Calculated properties

crystal	space group	case	method	result
BaIr2Sn2	Cmme	Ge substituting for Sn (4-fold site), 1 in 12	PBEsol	DOS within ~0.4 eV of E_F 0.577 states/eV per atom
RbNaMgO2	-	thin film exposing the (001) face, thickness t ≈ 9 Å (ordered-cell indices), Cs substitution at the outermost Rb sites	HSEsol+SOC	conduction band minimum below the vacuum level 1.16 eV